DFT-r2SCAN gives Zn2NiO4 (Cmmm) a theoretical density of 5.78 g/cc, an energy above the convex hull of competing phases of 46 meV/atom and a cohesive energy of 4.00 eV/atom. DFT-r2SCAN predicts that PaRuSn (C2/m) has a theoretical density of 10.77 g/cc, an energy above the convex hull of competing phases of -46 meV/atom, a cohesive energy of 5.89 eV/atom and a DOS at the Fermi level of 0.08 per eV per atom. DFT-r2SCAN predicts that Rb4WRe2O12 (I-42d) has a theoretical density of 4.34 g/cc, an energy above the convex hull of competing phases of 41 meV/atom and a cohesive energy of 5.29 eV/atom. vdW-DF3-opt2 predicts that KIF6 (R-3) has a theoretical density of 3.75 g/cc and an energy above the convex hull of competing phases of -12 meV/atom. r²SCAN+rVV10 gives LiBCl4 (I-4) a theoretical density of 2.00 g/cc, an energy above the convex hull of competing phases of 31 meV/atom and a cohesive energy of 3.65 eV/atom. DFT-r2SCAN gives LiMgSn4 (Pmmm) a theoretical density of 5.78 g/cc, a cohesive energy of 2.74 eV/atom and a DOS at the Fermi level of 0.443 per eV per atom. DFT-r2SCAN predicts that AgInSn (Fmmm) has a theoretical density of 8.19 g/cc, an energy above the convex hull of competing phases of 89 meV/atom, a cohesive energy of 2.80 eV/atom and a DOS at the Fermi level of 0.41 per eV per atom. DFT-r2SCAN gives Rh6BiSbAs3 (P-6m2) a theoretical density of 10.80 g/cc, an energy above the convex hull of competing phases of 78 meV/atom, a cohesive energy of 4.61 eV/atom and a DOS at the Fermi level of 0.39 per eV per atom. DFT-r2SCAN predicts that lithium zinc phosphide (F-43m) has a theoretical density of 3.69 g/cc, an energy above the convex hull of competing phases of -132 meV/atom and a cohesive energy of 2.80 eV/atom. r²SCAN+rVV10 predicts that BaGe3Te4 (R-3m) has a theoretical density of 5.98 g/cc, an energy above the convex hull of competing phases of 154 meV/atom and a cohesive energy of 3.50 eV/atom. DFT-r2SCAN predicts that Fe2IrPt (I4/mmm) has a theoretical density of 15.24 g/cc, an energy above the convex hull of competing phases of 5 meV/atom, a cohesive energy of 5.80 eV/atom and a DOS at the Fermi level of 0.51 per eV per atom. DFT-r2SCAN predicts that ScGa2 (Imma) has a theoretical density of 5.77 g/cc, an energy above the convex hull of competing phases of -17 meV/atom, a cohesive energy of 3.86 eV/atom and a DOS at the Fermi level of 0.51 per eV per atom. DFT-r2SCAN predicts that antiperovskite Sr3PbN has a theoretical density of 5.54 g/cc, an energy above the convex hull of competing phases of -60 meV/atom, a cohesive energy of 3.36 eV/atom and a DOS at the Fermi level of 0.71 per eV per atom. DFT-r2SCAN predicts that RaZnPF (P4/nmm) has a theoretical density of 6.55 g/cc, an energy above the convex hull of competing phases of -15 meV/atom and a cohesive energy of 3.82 eV/atom. r²SCAN+rVV10 gives CsAgI2 (I-4m2) a theoretical density of 5.10 g/cc, an energy above the convex hull of competing phases of 10 meV/atom and a cohesive energy of 2.75 eV/atom. Experimentally, TlF (Pbcm) has a density of 8.23 g/cm³ (277 K). optB86b-vdW predicts that thallium(I) fluoride (P213) has a theoretical density of 8.66 g/cc and an energy above the convex hull of competing phases of 19 meV/atom.